SnAlAu2Ba (space group P4/nmm) / r2SCAN / volumetric mass density 9.207 g/cc / average nearest-neighbor distance 2.845 Å / average bond length from Ba to its 17 closest atoms 3.613 Å